Simulation summary

The etch step (*O)2SiF2 + HCl(g) → (*O)SiClF2 + *OH (HCl breaking the Si-O back bond; once the site has reacted with 1 HF) on low-cristobalite SiO2(101) with 4.9 NH2 per square nanometre (1.63 nm² surface cell) was studied in r²SCAN+rVV10 (remark: this method missed its lab check on barriers; a proton is already shared or passed in the adsorbed state; the surface is metastable, as it has a lower form), where its E(TS) − E(adsorbed reactants) equals 1.62 eV and its overall Ea (max. rise from any state to a later state) equals 1.62 eV.
Within HSE06-D3(BJ)//r²SCAN+rVV10 with a CCSD(T) cluster correction, the etch step (*Ge)SiH2(OH) + HF(g) + H2O(g) → *GeH + H2O(g) + SiH2F(OH)(g) (HF breaking the last Si-Ge back bond, with H2O as the proton's relay) on Ge(111) with a monolayer of H (one on each outermost Ge atom) (1.25 nm² surface cell) (remark: r2SCAN+rVV10 missed its lab check on barriers) is found to have an E(TS) − E(adsorbed reactants) of 1.15 eV, a transition state energy ETS referenced to the free reactants of 0.35 eV and a reverse barrier from the adsorbed products of 1.87 eV.